| formula | symmetry | functional | highest phonon energy ħω_max [meV] |
|---|---|---|---|
| Zr$_{5}$Sb$_{3}$As | P6$_{3}$/mcm, #193 | r2SCAN | 33 |